When a free-standing (-111) film of 6 cation layers cut from monoclinic (P21/c) Hf0.5Zr0.5O2 (Hf and Zr in alternate planes, with 2 H2O taken up on each face, doped with 2 Y for Hf and 1 O vacancy per 44 Å² cell, dopants in the outermost cation layer at the face with the higher vacuum level before doping) is calculated with r2SCAN on r2SCAN+rVV10 geometries (remark: not checked against measurements), the E_sol (from bixbyite Y₂O₃, releasing m-HfO₂) is -0.146 eV per Y.
We ran one-shot HSE06 on r2SCAN+rVV10 orbitals and geometries on a free-standing (001) film of 6 cation layers cut from monoclinic (P21/c) HfO2 (2×1 cell, bare, doped with 1 Y for Hf and 1 interstitial H per 53 Å² cell, dopants in the middle layers) (remark: not checked against measurements) and found that its solution energy, taking up bixbyite Y₂O₃ and H₂O and giving off monoclinic HfO₂ is 0.458 eV per Y.
When a free-standing (10-10) film of 6 cation layers cut from wurtzite (P63mc) GaN (2×1 cell, bare, doped with 1 Y for Ga per 33 Å² cell, dopants in the outermost cation layer) is calculated with LDA on r2SCAN+rVV10 geometries (remark: not checked against measurements), the solution energy (taking up rock-salt YN and giving off wurtzite GaN) is 0.327 eV per Y and the Δ(E_vac,near − E_vac,far) on doping (faces near to and far from the dopants) is -2.17 eV.